DFT results

r2SCAN meta-GGA run on monoclinic Ba3In2P4 in C2/c finished: lattice thermal conductivity κa at 300 K from r2SCAN BTE calculations = 1.44 W/mK, phonon thermal conductivity along b at 300 K from r²SCAN Boltzmann transport calculations = 1.43 W/mK, c-axis lattice thermal conductivity at 300 K from the Boltzmann transport equation with r2SCAN = 1.24 W/mK, Λ50 at 300 K (phonon BTE, r2SCAN) = 44.7 nm, lattice contribution to the thermal conductivity at 300 K (directional average, single isotope per element, r2SCAN + BTE) = 1.37 W/mK, four-phonon scattering fraction for heat-carrying modes at 300 K from the Boltzmann transport equation with r2SCAN = 11.6 %
r²SCAN+rVV10 run on HgCdTeSe in R3m (remark: without scattering by electrons) finished: lattice thermal conductivity κa at 300 K from r2SCAN BTE calculations = 0.97 W/mK, phonon thermal conductivity along b at 300 K from r²SCAN Boltzmann transport calculations = 0.97 W/mK, c-axis lattice thermal conductivity at 300 K from the Boltzmann transport equation with r2SCAN = 0.68 W/mK, lattice contribution to the thermal conductivity at 300 K (directional average, single isotope per element, r2SCAN + BTE) = 0.88 W/mK, lattice thermal conductivity along the most conductive direction at 300 K (BTE, r2SCAN) = 0.97 W/mK
r2SCAN meta-GGA run on orthorhombic GaAl4Sb5 in Imm2 finished: lattice thermal conductivity κa at 300 K from r2SCAN BTE calculations = 43.27 W/mK, phonon thermal conductivity along b at 300 K from r²SCAN Boltzmann transport calculations = 32.84 W/mK, c-axis lattice thermal conductivity at 300 K from the Boltzmann transport equation with r2SCAN = 37.73 W/mK, Λ50 at 300 K (phonon BTE, r2SCAN) = 678.0 nm, lattice contribution to the thermal conductivity at 300 K (directional average, single isotope per element, r2SCAN + BTE) = 38.79 W/mK, four-phonon scattering fraction for heat-carrying modes at 300 K from the Boltzmann transport equation with r2SCAN = 15.2 %
r2SCAN meta-GGA run on MgHgZn2S4 in I-42m finished: lattice thermal conductivity κa at 300 K from r2SCAN BTE calculations = 3.92 W/mK, phonon thermal conductivity along b at 300 K from r²SCAN Boltzmann transport calculations = 3.92 W/mK, c-axis lattice thermal conductivity at 300 K from the Boltzmann transport equation with r2SCAN = 3.16 W/mK, Λ50 at 300 K (phonon BTE, r2SCAN) = 92.4 nm, lattice contribution to the thermal conductivity at 300 K (directional average, single isotope per element, r2SCAN + BTE) = 3.75 W/mK, four-phonon scattering fraction for heat-carrying modes at 300 K from the Boltzmann transport equation with r2SCAN = 25.0 %